DFT results

formula	symmetry	case	method	remark	result
Sr3W2N6	I4/mmm	-	DFT-r2SCAN	-	calculated VBM–CBM gap 0.00 eV
rutile WO2	P42/mnm, no. 136	under 4.5 GPa pressure	DFT-HSE06	-	electronic density of states near the Fermi level (within about 0.2 eV) 0.146 states/eV per atom
orthorhombic Mn-Cu-Al compound Mn3CuAl4	Pmmm, no. 47	-	DFT-PBEsol	-	a 2.849 angstrom; b lattice parameter 4.176 angstrom; c lattice constant 8.367 angstrom; crystallographic density D_x 5.609 g/cm³; mean NN distance 2.521 angstrom
monoclinic V-Ag compound VAg4	C2/m, no. 12	-	DFT-r2SCAN	-	electronic density of states near the Fermi level (within about 0.4 eV) 0.553 states/eV per atom; largest local spin magnetic moment μ_spin 2.721 μ_B
trigonal Ca6SO2F6	P-31m, no. 162	-	rVV10	-	isotropic shear modulus μ (Hill approximation) 41.43 GPa; Young's modulus E in the Hill approximation 106.5 GPa; elastic tensor component C11 133.9 GPa; elastic tensor component C12 60.60 GPa; elastic tensor component C13 57.67 GPa
CdMnAu2	Fm-3m	-	WC	-	calculated VBM–CBM gap 0.00 eV
triclinic C4H6Cl10Ge4	P-1, no. 2	-	MS0	-	direction-averaged hole mass m_h (harmonic mean) 1.986 m_0
tetragonal Hf-Mo-W-Pb compound Hf4MoWPb2	P4/mmm, no. 123	+1% equibiaxial strain in (100)	rMS-RPBEl	-	electronic density of states near the Fermi level (within about 0.2 eV) 0.497 states/eV per atom
orthorhombic Hg-Cu compound Hg7Cu	Cmmm, no. 65	-	PET-MAD-S 1.6 (machine-learned potential)	-	average volume per atom 23.3 Å³ per atom
alpha-KrF2	I4/mmm, no. 139	under 2 GPa pressure	vdW-DF2	doubtful	direction-averaged hole mass m_h (harmonic mean) 2.648 m_0
Nb6FeBi2	P-62m	-4.5% biaxial strain in the (11-20) plane	DFT-PBEsol	-	electronic density of states near the Fermi level (within about 0.2 eV) 0.849 states/eV per atom; strain energy E_s 48.29 meV per atom; average of the two in-plane principal stresses (tension taken as positive) -9.148 GPa
rhombohedral ordered Mg0.25Hg0.75S	R3m, no. 160	+2.4% equibiaxial strain in (0001)	AM05	-	strain energy E_s 8.653 meV per atom; average of the two in-plane principal stresses (tension taken as positive) 2.337 GPa
orthorhombic molybdenum vanadium rhenium telluride Mo2VReTe8	Imm2, no. 44	-1% equibiaxial strain in (010)	r2SCAN+rVV10	-	average electron effective mass 0.84 m_0
cubic Li-Nb-Co-Al compound LiNbCoAl	F-43m, no. 216	-	DFT-PBEsol	doubtful	ε_∞ (isotropic average) 28.24; zero-frequency electronic refractive index (directional average) 5.314
trigonal tungsten cobalt nickel silicide W2CoNi2Si4	P3m1, no. 156	-	DFT-r2SCAN	-	average volume per atom 13.9 Å³ per atom
monoclinic indium gallium aluminum arsenide InGa2AlAs4	Pm, no. 6	+1.5% strain along [100], no Poisson relaxation	DFT-r2SCAN	-	calculated VBM–CBM gap 0.51 eV